Simulation summary

Crystal	Case	Functional	Remark	Result
amorphous indium gallium oxide with an atomic In:Ga ratio of 1:1	In atom (bonded to 5 O; to 6 O without the defect; 2.99 Å from the defect) at interstitial H (charge -1; as a hydroxyl; nearest metals Ga at 2.5 Å, In at 2.6 Å, In at 2.8 Å, In at 2.9 Å and In at 3.0 Å)	r2SCAN meta-GGA	not checked against measurements; a learned potential made the glass; metals trap two of the electrons, and in HSE06 such forms are almost never as stable as charge +1; includes a lasting rearrangement of the glass; without the cell's charged background, about 0.2 eV higher per unit of positive charge; with the core hole its sign may differ	initial-state In 1s core-level binding energy shift relative to the In average in the defect-free film 0.20 eV; initial-state In 1s core-level binding energy shift relative to the same atom in the defect-free structure -0.16 eV
amorphous InGaZnO4 of low density (5.53 g/cm³)	In atom (bonded to 5 O; to 6 O without the defect; 2.12 Å from the defect) at an O vacancy (charge +2; the missing O was bonded to 2 In and 1 Ga; nearest metals In at 2.1 Å, In at 2.5 Å, Ga at 2.6 Å, Ga at 3.2 Å and Zn at 3.6 Å)	r2SCAN meta-GGA	not checked against measurements; a learned potential made the glass; includes a lasting rearrangement of the glass; without the cell's charged background, about 0.2 eV higher per unit of positive charge; with the core hole its sign may differ	initial-state In 1s core-level binding energy shift relative to the In average in the defect-free film 0.41 eV; initial-state In 1s core-level binding energy shift relative to the same atom in the defect-free structure 0.60 eV
amorphous phase of In-Ga-Zn-O with 3:1:1 cation stoichiometry	In atom (bonded to 7 O; to 6 O without the defect; 3.44 Å from the defect) at interstitial H (charge -1; as H on metal; nearest metals Ga at 1.6 Å, Ga at 2.1 Å, Ga at 3.1 Å, In at 3.2 Å and In at 3.2 Å)	r2SCAN meta-GGA	not checked against measurements; a learned potential made the glass; usually not the lowest form at this charge; without the cell's charged background, about 0.2 eV higher per unit of positive charge; with the core hole its sign may differ	initial-state In 1s core-level binding energy shift relative to the In average in the defect-free film -0.26 eV; initial-state In 1s core-level binding energy shift relative to the same atom in the defect-free structure 0.01 eV
amorphous phase of In-Ga-Zn-O with 2:2:1 cation stoichiometry	In atom (bonded to 5 O; 2.66 Å from the defect) at interstitial H (charge -1; as a hydroxyl; nearest metals Zn at 2.5 Å, In at 2.7 Å, In at 2.8 Å, Ga at 2.9 Å and Zn at 2.9 Å)	r2SCAN meta-GGA	not checked against measurements; a learned potential made the glass; it may ionize in a larger cell; metals trap two of the electrons, and in HSE06 such forms are almost never as stable as charge +1; includes a lasting rearrangement of the glass; without the cell's charged background, about 0.2 eV higher per unit of positive charge; with the core hole its sign may differ	initial-state In 1s core-level binding energy shift relative to the In average in the defect-free film 0.20 eV; initial-state In 1s core-level binding energy shift relative to the same atom in the defect-free structure 0.28 eV
amorphous In-Zn oxide (In:Zn = 1:3)	In atom (bonded to 6 O; 2.30 Å from the defect) at interstitial H (charge -1; as a hydroxyl; nearest metals In at 2.3 Å, Zn at 2.4 Å, Zn at 2.6 Å, In at 2.7 Å and Zn at 2.7 Å)	r2SCAN meta-GGA	not checked against measurements; a learned potential made the glass; it may ionize in a larger cell; metals trap two of the electrons, and in HSE06 such forms are almost never as stable as charge +1; without the cell's charged background, about 0.2 eV higher per unit of positive charge; with the core hole its sign may differ	initial-state In 1s core-level binding energy shift relative to the In average in the defect-free film 0.51 eV; initial-state In 1s core-level binding energy shift relative to the same atom in the defect-free structure 0.62 eV
amorphous phase of In-Ga-Zn-O with 4:2:3 cation stoichiometry	In atom (bonded to 5 O; 3.73 Å from the defect) at interstitial H (charge -1; as a hydroxyl; nearest metals Ga at 2.2 Å, Zn at 2.2 Å, Ga at 2.5 Å, Zn at 2.6 Å and In at 3.1 Å)	r2SCAN meta-GGA	not checked against measurements; a learned potential made the glass; metals trap two of the electrons, and in HSE06 such forms are almost never as stable as charge +1; includes a lasting rearrangement of the glass; without the cell's charged background, about 0.2 eV higher per unit of positive charge; with the core hole its sign may differ	initial-state In 1s core-level binding energy shift relative to the In average in the defect-free film 0.13 eV; initial-state In 1s core-level binding energy shift relative to the same atom in the defect-free structure 0.08 eV
amorphous phase of In-Ga-Zn-O with 2:1:1 cation stoichiometry	In atom (bonded to 7 O; to 6 O without the defect; 3.81 Å from the defect) at an O vacancy holding one H (charge +1; as H on metal; the missing O was bonded to 3 In and 1 Zn; nearest metals Zn at 1.9 Å, In at 2.2 Å, In at 2.4 Å, In at 2.6 Å and In at 3.5 Å)	r2SCAN meta-GGA	not checked against measurements; a learned potential made the glass; without the cell's charged background, about 0.2 eV higher per unit of positive charge; with the core hole its sign may differ	initial-state In 1s core-level binding energy shift relative to the In average in the defect-free film 0.34 eV; initial-state In 1s core-level binding energy shift relative to the same atom in the defect-free structure 0.13 eV
amorphous phase of In-Ga-Zn-O with 5:1:6 cation stoichiometry	In atom (with a share of the trapped electrons; neighbours O at 2.11, 2.14, 2.22 and 2.28 Å; nearest metal In at 3.09 Å; 3.44 Å from the defect) at interstitial H (charge -1; as a hydroxyl; nearest metals In at 2.5 Å, In at 2.6 Å, Zn at 2.6 Å, Zn at 2.7 Å and In at 2.9 Å)	r2SCAN meta-GGA	not checked against measurements; a learned potential made the glass; it may ionize in a larger cell; metals trap two of the electrons, and in HSE06 such forms are almost never as stable as charge +1; includes a lasting rearrangement of the glass; without the cell's charged background, about 0.2 eV higher per unit of positive charge; with the core hole its sign may differ	initial-state In 1s core-level binding energy shift relative to the In average in the defect-free film 0.38 eV; initial-state In 1s core-level binding energy shift relative to the same atom in the defect-free structure 0.56 eV
amorphous In-Ga-Zn oxide (In:Ga:Zn = 10:1:1)	In atom (bonded to 6 O; 3.91 Å from the defect) at an O vacancy (charge 0; the missing O was bonded to 2 In and 1 Zn; nearest metals In at 1.7 Å, In at 1.9 Å, Zn at 2.1 Å, In at 3.4 Å and In at 3.5 Å)	r2SCAN meta-GGA	not checked against measurements; a learned potential made the glass; it may ionize in a larger cell; with the core hole its sign may differ	initial-state In 1s core-level binding energy shift relative to the In average in the defect-free film 0.29 eV; initial-state In 1s core-level binding energy shift relative to the same atom in the defect-free structure 0.11 eV
amorphous In-Ga-Zn oxide (In:Ga:Zn = 2:1:2)	In atom (bonded to 6 O; 3.87 Å from the defect) at interstitial H (charge -1; as H on metal; nearest metals Zn at 1.6 Å, In at 2.0 Å, Zn at 2.8 Å, Zn at 3.5 Å and Zn at 3.6 Å)	r2SCAN meta-GGA	not checked against measurements; a learned potential made the glass; usually not the lowest form at this charge; without the cell's charged background, about 0.2 eV higher per unit of positive charge; with the core hole its sign may differ	initial-state In 1s core-level binding energy shift relative to the In average in the defect-free film -0.18 eV; initial-state In 1s core-level binding energy shift relative to the same atom in the defect-free structure -0.06 eV
amorphous indium gallium oxide with an atomic In:Ga ratio of 1:5	In atom (with a share of the trapped electrons; neighbours O at 2.09, 2.21, 2.27 and 2.51 Å; nearest metal In at 2.77 Å; 4.6 Å from the defect) at interstitial H (charge -1; as a hydroxyl; nearest metals Ga at 2.4 Å, Ga at 2.7 Å, In at 2.7 Å, Ga at 2.9 Å and Ga at 3.6 Å)	r2SCAN meta-GGA	not checked against measurements; a learned potential made the glass; metals trap two of the electrons, and in HSE06 such forms are almost never as stable as charge +1; includes a lasting rearrangement of the glass; without the cell's charged background, about 0.2 eV higher per unit of positive charge; with the core hole its sign may differ	initial-state In 1s core-level binding energy shift relative to the In average in the defect-free film 0.16 eV; initial-state In 1s core-level binding energy shift relative to the same atom in the defect-free structure 0.10 eV
In₂O₃ in the amorphous phase	In atom (bonded to 6 O; 2.78 Å from the defect) at interstitial H (charge +1; as a hydroxyl; nearest metals In at 2.6 Å, In at 2.8 Å, In at 2.9 Å, In at 3.2 Å and In at 3.3 Å)	r2SCAN meta-GGA	not checked against measurements; a learned potential made the glass; without the cell's charged background, about 0.2 eV higher per unit of positive charge; with the core hole its sign may differ	initial-state In 1s core-level binding energy shift relative to the In average in the defect-free film 0.10 eV; initial-state In 1s core-level binding energy shift relative to the same atom in the defect-free structure 0.27 eV
amorphous phase of In-Ga-Zn-O with 1:1:2 cation stoichiometry	In atom (bonded to 5 O; 2.13 Å from the defect) at an O vacancy (charge +2; the missing O was bonded to 2 In and 2 Zn; nearest metals Zn at 2.1 Å, In at 2.1 Å, In at 2.5 Å, Zn at 2.7 Å and Zn at 3.3 Å)	r2SCAN meta-GGA	not checked against measurements; a learned potential made the glass; without the cell's charged background, about 0.2 eV higher per unit of positive charge; with the core hole its sign may differ	initial-state In 1s core-level binding energy shift relative to the In average in the defect-free film 0.64 eV; initial-state In 1s core-level binding energy shift relative to the same atom in the defect-free structure 0.38 eV
amorphous phase of In-Ga-Zn-O with 3:2:1 cation stoichiometry	In atom (neighbours O at 2.03, 2.08, 2.12, 2.33 and 2.36 Å; nearest metal In at 3.28 Å), defect-free, quenched sample 1	r2SCAN meta-GGA	not checked against measurements; a learned potential made the glass	initial-state In 1s core-level binding energy shift relative to the In average in the defect-free film 0.35 eV
amorphous In-Zn oxide (In:Zn = 2:1)	In atom (bonded to 5 O; to 6 O without the defect; 3.90 Å from the defect) at interstitial H (charge -1; as a hydroxyl; nearest metals In at 2.6 Å, Zn at 2.7 Å, In at 2.7 Å, In at 2.7 Å and Zn at 2.8 Å)	r2SCAN meta-GGA	not checked against measurements; a learned potential made the glass; it may ionize in a larger cell; metals trap two of the electrons, and in HSE06 such forms are almost never as stable as charge +1; without the cell's charged background, about 0.2 eV higher per unit of positive charge; with the core hole its sign may differ	initial-state In 1s core-level binding energy shift relative to the In average in the defect-free film -0.02 eV; initial-state In 1s core-level binding energy shift relative to the same atom in the defect-free structure 0.14 eV
amorphous indium gallium oxide with an atomic In:Ga ratio of 3:1	In atom (bonded to 6 O; 3.20 Å from the defect) at interstitial H (charge +1; as a hydroxyl; nearest metals In at 2.5 Å, In at 2.7 Å, In at 2.7 Å, In at 2.9 Å and In at 3.2 Å)	r2SCAN meta-GGA	not checked against measurements; a learned potential made the glass; without the cell's charged background, about 0.2 eV higher per unit of positive charge; with the core hole its sign may differ	initial-state In 1s core-level binding energy shift relative to the In average in the defect-free film 0.20 eV; initial-state In 1s core-level binding energy shift relative to the same atom in the defect-free structure 0.12 eV
amorphous phase of In-Ga-Zn-O with 1:3:2 cation stoichiometry	In atom (bonded to 5 O; 3.69 Å from the defect) at interstitial H (charge -1; as H on metal; nearest metals Zn at 1.6 Å, Ga at 2.2 Å, Zn at 2.7 Å, Ga at 2.9 Å and In at 3.0 Å)	r2SCAN meta-GGA	not checked against measurements; a learned potential made the glass; usually not the lowest form at this charge; without the cell's charged background, about 0.2 eV higher per unit of positive charge; with the core hole its sign may differ	initial-state In 1s core-level binding energy shift relative to the In average in the defect-free film 0.55 eV; initial-state In 1s core-level binding energy shift relative to the same atom in the defect-free structure 0.22 eV
amorphous phase of In-Ga-Zn-O with 5:1:3 cation stoichiometry	In atom (neighbours O at 2.10, 2.23, 2.24, 2.30 and 2.35 Å; H at 1.85 Å; nearest metal In at 3.12 Å; 1.85 Å from the defect) at an O vacancy holding one H (charge +1; as H on metal; the missing O was bonded to 3 In and 1 Zn; nearest metals In at 2.0 Å, In at 2.4 Å, In at 2.5 Å, Zn at 2.9 Å and In at 3.4 Å)	r2SCAN meta-GGA	not checked against measurements; a learned potential made the glass; the structure isn't a minimum in HSE06; without the cell's charged background, about 0.2 eV higher per unit of positive charge; with the core hole its sign may differ	initial-state In 1s core-level binding energy shift relative to the In average in the defect-free film 0.18 eV; initial-state In 1s core-level binding energy shift relative to the same atom in the defect-free structure 0.27 eV
amorphous phase of In-Ga-Zn-O with 1:1:4 cation stoichiometry	In atom (bonded to 5 O; to 6 O without the defect; 3.83 Å from the defect) at an O vacancy holding two H (charge 0; as two H on metals; the missing O was bonded to 1 Ga and 2 Zn; nearest metals Zn at 1.8 Å, Zn at 1.9 Å, Ga at 2.4 Å, Zn at 3.3 Å and Ga at 3.3 Å)	r2SCAN meta-GGA	not checked against measurements; a learned potential made the glass; with the core hole its sign may differ	initial-state In 1s core-level binding energy shift relative to the In average in the defect-free film 0.08 eV; initial-state In 1s core-level binding energy shift relative to the same atom in the defect-free structure 0.08 eV
amorphous phase of In-Ga-Zn-O with 3:1:2 cation stoichiometry	In atom (bonded to 6 O; 2.60 Å from the defect) at interstitial H (charge +1; as a hydroxyl; nearest metals In at 2.6 Å, In at 2.6 Å, In at 2.7 Å, Ga at 2.8 Å and Ga at 2.9 Å)	r2SCAN meta-GGA	not checked against measurements; a learned potential made the glass; without the cell's charged background, about 0.2 eV higher per unit of positive charge; with the core hole its sign may differ	initial-state In 1s core-level binding energy shift relative to the In average in the defect-free film 0.14 eV; initial-state In 1s core-level binding energy shift relative to the same atom in the defect-free structure 0.17 eV
amorphous In-Ga oxide (In:Ga = 2:1)	In atom (bonded to 6 O; 3.96 Å from the defect) at an O vacancy holding one H (charge +1; as H on metal; the missing O was bonded to 2 In and 1 Ga; nearest metals Ga at 1.9 Å, In at 2.0 Å, In at 2.1 Å, Ga at 3.4 Å and In at 3.6 Å)	r2SCAN meta-GGA	not checked against measurements; a learned potential made the glass; without the cell's charged background, about 0.2 eV higher per unit of positive charge; with the core hole its sign may differ	initial-state In 1s core-level binding energy shift relative to the In average in the defect-free film 0.14 eV; initial-state In 1s core-level binding energy shift relative to the same atom in the defect-free structure 0.12 eV
amorphous In-Zn oxide (In:Zn = 1:1)	In atom (bonded to 6 O; 3.89 Å from the defect) at an O vacancy (charge 0; the missing O was bonded to 1 In and 3 Zn; nearest metals In at 1.7 Å, Zn at 1.7 Å, Zn at 1.7 Å, Zn at 2.6 Å and Zn at 3.3 Å)	r2SCAN meta-GGA	not checked against measurements; a learned potential made the glass; with the core hole its sign may differ	initial-state In 1s core-level binding energy shift relative to the In average in the defect-free film -0.48 eV; initial-state In 1s core-level binding energy shift relative to the same atom in the defect-free structure -0.10 eV
amorphous phase of In-Ga-Zn-O with 2:1:3 cation stoichiometry	In atom (bonded to 4 O; 3.60 Å from the defect) at interstitial H (charge -1; as H on metal; nearest metals Ga at 1.7 Å, Zn at 2.0 Å, Zn at 2.4 Å, Zn at 2.8 Å and Zn at 3.2 Å)	r2SCAN meta-GGA	not checked against measurements; a learned potential made the glass; usually not the lowest form at this charge; without the cell's charged background, about 0.2 eV higher per unit of positive charge; with the core hole its sign may differ	initial-state In 1s core-level binding energy shift relative to the In average in the defect-free film 0.27 eV; initial-state In 1s core-level binding energy shift relative to the same atom in the defect-free structure -0.12 eV
amorphous phase of In-Ga-Zn-O with 2:3:1 cation stoichiometry	In atom (bonded to 6 O; 2.45 Å from the defect) at interstitial H (charge +1; as a hydroxyl; nearest metals Ga at 2.4 Å, In at 2.4 Å, Zn at 2.5 Å, Ga at 2.6 Å and Ga at 2.9 Å)	r2SCAN meta-GGA	not checked against measurements; a learned potential made the glass; without the cell's charged background, about 0.2 eV higher per unit of positive charge; with the core hole its sign may differ	initial-state In 1s core-level binding energy shift relative to the In average in the defect-free film 0.25 eV; initial-state In 1s core-level binding energy shift relative to the same atom in the defect-free structure 0.51 eV